Relaxed structures from a DFT study of Ta(NtBu)(NEt2)3 adsorbed on bare β-Ga2O3(010)

They can include metastable forms and reference structures, such as a clean host or a free molecule. Learned potentials proposed many of the starting structures, and made any amorphous part.

A slab (C16Ga72H39N4O108Ta), relaxed in r2SCAN+rVV10 with the first 60 atoms held:
240
Lattice="14.7104 0 0 -4.4115 14.0154 0 0 0 32" pbc="T T F"
O 10.529 1.025 5.001
O 0.819 1.221 5.014
O 5.479 1.308 5.036
O 12.677 3.371 5.035
O 2.627 3.458 5.014
O 7.628 3.654 5
O -0.749 5.696 5.001
O 4.252 5.893 5.014
O 8.912 5.98 5.036
O 1.399 8.043 5.035
O 6.06 8.13 5.014
O 11.061 8.326 5
O 2.684 10.368 5.001
O 7.685 10.564 5.014
O -2.365 10.651 5.036
O 4.832 12.714 5.035
O 9.493 12.801 5.014
O -0.217 12.998 5
Ga 7.073 2.058 5.366
Ga -0.6 2.213 5.404
Ga 4.045 2.466 5.404
Ga 11.083 2.62 5.366
Ga 10.506 6.73 5.366
Ga 2.833 6.885 5.404
Ga 7.478 7.138 5.404
Ga -0.194 7.292 5.366
Ga -0.771 11.402 5.366
Ga 6.266 11.557 5.404
Ga 10.911 11.809 5.404
Ga 3.239 11.964 5.366
Ga 9.795 0.164 6.471
Ga 1.655 0.593 6.488
Ga 1.79 4.086 6.488
Ga 8.361 4.515 6.47
Ga -1.482 4.836 6.471
Ga 5.088 5.264 6.488
Ga 5.223 8.758 6.488
Ga 11.794 9.187 6.47
Ga 1.95 9.508 6.471
Ga 8.521 9.936 6.488
Ga 8.656 13.43 6.488
Ga 0.517 13.858 6.47
O 8.092 1.125 6.574
O 10.064 3.553 6.574
O 11.525 5.797 6.574
O -1.213 8.225 6.574
O 0.247 10.469 6.574
O 2.22 12.897 6.574
O 3.432 1.175 6.684
O 13.146 1.251 6.723
O 5.011 3.428 6.723
O 0.014 3.504 6.684
O 6.865 5.846 6.684
O 1.868 5.923 6.723
O 8.444 8.1 6.723
O 3.447 8.176 6.684
O 10.298 10.518 6.684
O 5.301 10.595 6.723
O -2.834 12.771 6.723
O 6.88 12.847 6.684
O 7.669 3.546 8.041
O 11.094 8.231 8.049
O 2.646 10.466 8.047
O 5.633 1.113 8.12
O 10.485 1.129 8.059
O 0.898 1.216 8.086
O 2.553 3.464 8.086
O 12.524 3.563 8.125
O -0.778 5.787 8.054
O 9.067 5.808 8.148
O 4.324 5.875 8.084
O 1.249 8.241 8.112
O 5.967 8.155 8.132
O -2.216 10.458 8.111
O 7.786 10.536 8.132
O 9.413 12.822 8.09
O -0.19 12.909 8.055
O 4.679 12.903 8.125
Ga 7.392 1.739 8.192
Ga 13.972 2.207 8.237
Ga 4.187 2.471 8.237
Ga 10.759 2.937 8.198
Ga 10.83 6.426 8.193
Ga 2.702 6.884 8.242
Ga -0.503 7.596 8.188
Ga -0.461 11.1 8.186
Ga 6.143 11.527 8.248
Ga -3.672 11.816 8.237
Ga 2.921 12.269 8.191
Ga 7.609 7.179 8.283
Ga 9.826 0.132 9.539
Ga 8.304 4.539 9.515
Ga -1.434 4.807 9.543
Ga 11.77 9.215 9.525
Ga 1.976 9.49 9.534
Ga 0.476 13.885 9.543
Ga 1.689 0.59 9.595
Ga 1.769 4.1 9.593
Ga 5.141 5.255 9.583
O 6.895 5.881 9.645
Ga 8.607 13.439 9.598
O 8.195 1.142 9.71
O 3.45 1.225 9.671
O 13.307 1.233 9.729
O 4.869 3.444 9.723
O 0.009 3.453 9.675
O 9.963 3.579 9.711
O 11.634 5.78 9.692
O 2.017 5.908 9.732
O 3.423 8.122 9.669
O -1.307 8.214 9.692
Ga 5.189 8.743 9.7
Ga 8.557 9.959 9.705
O 0.34 10.486 9.691
O 5.459 10.557 9.736
O 10.319 10.582 9.665
O -2.997 12.799 9.731
O 6.853 12.802 9.658
O 2.12 12.919 9.691
O 8.249 8.153 9.823
O 10.974 8.221 11.019
O 2.769 10.481 11.022
O 10.651 1.097 11.063
O 5.658 1.174 11.111
O 12.515 3.516 11.103
O 7.528 3.604 11.057
O -0.617 5.775 11.074
O 1.204 8.201 11.088
O -2.166 10.515 11.078
O -0.337 12.933 11.086
O 4.649 12.859 11.115
O 1.004 1.212 11.223
O 2.471 3.462 11.213
O 4.413 5.875 11.184
O 9.108 5.958 11.219
O 9.307 12.839 11.224
Ga 7.428 1.77 11.304
Ga 14.01 2.171 11.312
Ga 4.181 2.517 11.318
Ga 10.739 2.931 11.297
Ga 10.919 6.408 11.293
Ga 2.736 6.899 11.304
Ga -0.556 7.619 11.305
O 5.89 8.101 11.314
O 7.83 10.619 11.303
Ga -0.397 11.087 11.305
Ga 6.08 11.475 11.322
Ga -3.707 11.825 11.297
Ga 2.866 12.293 11.29
Ga 7.611 7.259 11.44
Ga -2.83 9.224 12.314
Ga 1.88 9.491 12.348
Ga 9.67 0.149 12.378
Ga 2.038 0.254 12.399
Ga 1.446 4.412 12.395
Ga 8.486 4.572 12.357
Ga 13.15 4.79 12.378
Ga 5.431 5.004 12.425
Ga 8.265 13.762 12.424
Ga 0.637 13.903 12.389
O 3.275 8.31 12.647
O 10.444 10.369 12.579
O 7.054 5.736 12.723
O 3.611 1.032 12.779
O 8.26 1.148 12.786
O 13.24 1.35 12.78
O 4.952 3.368 12.772
O -0.132 3.647 12.767
O 9.895 3.561 12.771
O 11.732 5.775 12.789
O 2.017 5.996 12.79
O -1.423 8.236 12.78
Ga 5.027 8.878 12.784
Ga 8.67 9.972 12.813
O 0.446 10.46 12.78
O 5.44 10.61 12.788
O -2.979 12.694 12.793
O 2.059 12.915 12.79
O 6.67 13.03 12.814
O 8.024 8.271 13.044
H 4.122 6.002 13.767
H 9.714 7.06 14.015
H 9.453 12.587 13.981
H 3.44 10.729 14.051
H 9.535 5.351 14.325
H 5.724 5.773 14.672
C 4.661 6.019 14.731
H 7.094 11.69 14.708
C 9.543 6.336 14.811
N 5.292 8.472 14.75
N 8.572 10.22 14.82
H 10.629 10.719 14.825
H 10.292 9.016 15
C 3.443 10.287 15.048
C 8.965 12.692 14.966
H 8.428 13.64 15.033
H 2.65 9.544 15.149
H 7.115 4.132 15.177
H 11.645 6.327 15.202
H 3.403 7.654 15.201
Ta 7.417 8.409 15.224
H 5.548 10.532 15.192
H 4.17 5.253 15.332
C 4.454 7.389 15.331
C 9.97 10.012 15.331
C 8.024 11.53 15.256
N 8.253 6.633 15.438
C 4.823 9.75 15.418
H 8.79 3.859 15.663
H 3.206 11.102 15.735
H 9.808 12.752 15.655
C 10.722 6.341 15.781
C 7.825 4.239 16.001
H 7.791 11.494 16.323
H 10.715 5.467 16.435
H 10.707 7.233 16.414
H 4.669 7.357 16.402
C 7.906 5.682 16.495
H 4.862 9.558 16.488
H 7.485 3.592 16.812
C 10.145 10.118 16.832
H 6.941 5.979 16.909
N 7.095 8.679 16.968
H 11.189 9.908 17.072
H 9.918 11.118 17.203
H 8.632 5.741 17.317
H 9.515 9.406 17.357
H 6.16 10.883 18.169
H 4.692 8.79 18.334
C 6.883 8.845 18.384
H 5.46 7.204 18.531
H 7.89 10.767 18.534
C 6.91 10.337 18.745
C 5.523 8.26 18.801
H 8.964 8.439 18.936
H 7.903 7.03 19.004
C 7.96 8.101 19.191
H 6.698 10.478 19.808
H 5.403 8.34 19.884
H 7.809 8.273 20.26

The free adsorbate (C16H39N4Ta), relaxed in r2SCAN+rVV10:
60
C16H39N4Ta
Ta -0.052 -0.109 -0.039
C -0.321 1.483 3.59
C -0.342 0.015 3.145
C 0.723 -0.767 3.924
C -1.727 -0.585 3.419
N -0.057 -0.067 1.742
H 0.649 1.932 3.37
H -0.509 1.568 4.663
H -1.089 2.051 3.06
H 0.539 -0.715 5
H 1.714 -0.36 3.718
H 0.716 -1.816 3.622
H -1.753 -1.628 3.099
H -2.49 -0.038 2.861
H -1.972 -0.54 4.484
C 2.336 1.693 -2.76
C 1.007 1.844 -2.026
N 1.049 1.456 -0.618
C 1.758 2.399 0.241
C 0.945 3.649 0.563
H 2.691 0.662 -2.711
H 3.107 2.332 -2.329
H 2.226 1.972 -3.81
H 0.245 1.235 -2.53
H 0.654 2.881 -2.127
H 2.71 2.69 -0.222
H 2.008 1.882 1.169
H 0.68 4.204 -0.339
H 1.511 4.322 1.211
H 0.023 3.372 1.077
C 2.821 -2.087 -1.965
C 1.306 -1.931 -1.905
N 0.763 -1.844 -0.553
C 1.071 -2.981 0.31
C 0.513 -4.304 -0.2
H 3.169 -2.015 -2.997
H 3.141 -3.054 -1.576
H 3.308 -1.306 -1.377
H 0.827 -2.749 -2.462
H 1.023 -1.016 -2.443
H 2.157 -3.073 0.45
H 0.65 -2.759 1.291
H 0.96 -4.6 -1.151
H 0.72 -5.099 0.52
H -0.568 -4.24 -0.338
C -2.11 -1.663 -2.423
C -2.809 -0.588 -1.615
N -1.913 0.169 -0.76
C -2.589 1.307 -0.132
C -2.749 2.511 -1.054
H -2.832 -2.206 -3.035
H -1.602 -2.377 -1.773
H -1.365 -1.225 -3.092
H -3.604 -1.047 -1.004
H -3.32 0.095 -2.309
H -3.571 0.986 0.249
H -2.013 1.617 0.749
H -3.275 3.32 -0.541
H -1.769 2.879 -1.361
H -3.317 2.263 -1.951
